{"formula": "AlInGa2O6", "sg": "Cm", "xc": "SevenNet-l3i5 (machine-learned potential)", "GH [GPa]": 47.49, "isotropic Young's modulus in the Voigt–Reuss–Hill (VRH) scheme [GPa]": 122.6, "Voigt-Reuss-Hill Poisson ratio ν_VRH": 0.291, "polycrystalline longitudinal sound velocity [km/s]": 5.502, "transverse sound velocity vt of the polycrystalline aggregate [km/s]": 2.986, "ΘD (elastic) [K]": 436.2}
{"formula": "LiInTe2", "sg": "R-3m", "xc": "SevenNet-l3i5 (machine-learned potential)", "GH [GPa]": 12.78, "isotropic Young's modulus in the Voigt–Reuss–Hill (VRH) scheme [GPa]": 33.74, "single-crystal elastic constant C11 [GPa]": 52.27, "single-crystal elastic constant C12 [GPa]": 23.92, "single-crystal elastic constant C13 [GPa]": 20.77, "single-crystal elastic constant C33 [GPa]": 46.85}